Calculated properties

When ordered Zr0.5Ti0.5N (P-6m2, #187) (superlattice period 3 + 3) is calculated with PBE, the electronic density of states near the Fermi level (within about 0.4 eV) is 0.346 states/eV per atom.
We ran LDA on CdAg (P-6m2, #187) (superlattice period 3 + 3) and found that its electronic density of states near the Fermi level (within about 0.4 eV) is 0.245 states/eV per atom.
When ordered TlAl0.5Ga0.5SeTe (R3m, #160) (superlattice period 1 + 1) is calculated with LDA, the electronic density of states near the Fermi level (within about 0.4 eV) is 0.163 states/eV per atom.
When FeCoPt2B4 (Pm, #6) is calculated with vdW-DF-cx, the electronic density of states near the Fermi level (within about 0.4 eV) is 0.307 states/eV per atom.
We ran WC on niobium diantimonide (NbSb2) (C2/m, #12) and found that its electronic density of states near the Fermi level (within about 0.4 eV) is 0.250 states/eV per atom.
When ordered PdGe0.5Si0.5 (Pmc2_1, #26) is calculated with PBE, the electronic density of states near the Fermi level (within about 0.4 eV) is 0.278 states/eV per atom.
When Ni6GaGe (P4/mmm, #123) (superlattice period 2 + 2) is calculated with r²SCAN+rVV10 (remark: doubtful), the electronic density of states near the Fermi level (within about 0.4 eV) is 0.767 states/eV per atom.
When vanadium dioxide(R) is calculated with LAK, the electronic density of states near the Fermi level (within about 0.4 eV) is 0.432 states/eV per atom, the spin polarization near the Fermi level is 99.87 % and the maximum site-projected spin moment is 1.125 μB.
We ran PBEsol on antiperovskite ZnCNi3 (remark: doubtful) and found that its electronic density of states near the Fermi level (within about 0.4 eV) is 0.638 states/eV per atom.
We ran PBEsol on ordered Zr0.5Ti0.5ClF (P-6m2, #187) (superlattice period 1 + 1) and found that its electronic density of states near the Fermi level (within about 0.4 eV) is 0.729 states/eV per atom, its spin polarization near the Fermi level is 38.85 % and its maximum site-projected spin moment is 1.087 μB.
We ran PBEsol on FePdNi2 (Pmm2, #25) and found that its electronic density of states near the Fermi level (within about 0.4 eV) is 0.931 states/eV per atom, its spin polarization near the Fermi level is -60.82 % and its maximum site-projected spin moment is 3.040 μB.
When ordered HfBr1.5Cl1.5 (P-62m, #189) is calculated with rev-vdW-DF2 (remark: doubtful), the electronic density of states near the Fermi level (within about 0.4 eV) is 0.288 states/eV per atom.
When Nb2W4IrPt (Pm, #6) is calculated with r²SCAN, the electronic density of states near the Fermi level (within about 0.4 eV) is 0.943 states/eV per atom.
When ZrTiNbN3 (P3m1) is calculated with AM05, the electronic density of states near the Fermi level (within about 0.4 eV) is 0.389 states/eV per atom.
We ran PBEsol+U on MnCrN2F2 (Cmmm, #65) (superlattice period 1 + 1) and found that its electronic density of states near the Fermi level (within about 0.4 eV) is 0.225 states/eV per atom, its spin polarization near the Fermi level is 98.80 % and its maximum site-projected spin moment is 3.697 μB.
When Pb2CSn (P3m1, #156) is calculated with PBEsol, the electronic density of states near the Fermi level (within about 0.4 eV) is 0.494 states/eV per atom.
When C15 CaAl2 is calculated with WC, the electronic density of states near the Fermi level (within about 0.4 eV) is 0.488 states/eV per atom.
When NbW (P4/nmm) (4 + 4 superlattice) is calculated with PBE, the electronic density of states near the Fermi level (within about 0.4 eV) is 0.687 states/eV per atom.
We ran PW91 on W6ReMo (P2/m) (2 + 2 superlattice) and found that its electronic density of states near the Fermi level (within about 0.4 eV) is 0.622 states/eV per atom.
We ran WC on Fe2CoNiB4 (Pmm2) (1 + 1 superlattice) (remark: doubtful: the average over energy may be far from the value at the Fermi level itself, and can even change the other way) and found that its electronic density of states near the Fermi level (within about 0.4 eV) is 0.498 states/eV per atom and its spin polarization near the Fermi level is -9.09 %.
When PtRuNi2Si2Ge2 (P1, #1) (superlattice period 2 + 2) is calculated with PBE, the electronic density of states near the Fermi level (within about 0.4 eV) is 0.380 states/eV per atom.
We ran PBE on ordered RhSi0.5Ge0.5 (Pmc2_1, #26) (superlattice period 1 + 1) and found that its electronic density of states near the Fermi level (within about 0.4 eV) is 0.381 states/eV per atom.
When TiMoS4 (P-6m2, #187) is calculated with LDA (remark: doubtful), the electronic density of states near the Fermi level (within about 0.4 eV) is 0.239 states/eV per atom.
When GaSbAl2N2As2 (P3m1) (2 + 2 superlattice) is calculated with PBE, the electronic density of states near the Fermi level (within about 0.4 eV) is 0.118 states/eV per atom.
When ordered W0.5Mo0.5Co3 (P-6m2, #187) is calculated with RPBE, the electronic density of states near the Fermi level (within about 0.4 eV) is 0.926 states/eV per atom, the spin polarization near the Fermi level is -6.50 % and the maximum site-projected spin moment is 0.404 μB.
When YMnCo (Imma, #74) is calculated with PBEsol, the electronic density of states near the Fermi level (within about 0.4 eV) is 1.091 states/eV per atom, the spin polarization near the Fermi level is -6.21 % and the maximum site-projected spin moment is 2.165 μB.
When Hf2S2TeSe (P3m1) (2 + 2 superlattice) is calculated with rev-vdW-DF2, the electronic density of states near the Fermi level (within about 0.4 eV) is 0.149 states/eV per atom.
When YAgMg (P6_3/mmc, #194) is calculated with r²SCAN, the electronic density of states near the Fermi level (within about 0.4 eV) is 0.733 states/eV per atom.
When NbMoSSe3 (Pmm2, #25) is calculated with rVV10, the electronic density of states near the Fermi level (within about 0.4 eV) is 0.478 states/eV per atom.
We ran PBE on ordered CoNiSi0.5Ge1.5 (Pm, #6) (superlattice period 1 + 1) and found that its electronic density of states near the Fermi level (within about 0.4 eV) is 0.421 states/eV per atom.
We ran PBEsol on Ni2BC (Pbcm, #57) (superlattice period 2 + 2) and found that its electronic density of states near the Fermi level (within about 0.4 eV) is 0.458 states/eV per atom.
When EuCd2SbAs (P-3m1, #164) (superlattice period 2 + 2) is calculated with RPBE (remark: doubtful), the electronic density of states near the Fermi level (within about 0.4 eV) is 0.067 states/eV per atom and the spin polarization near the Fermi level is 36.44 %.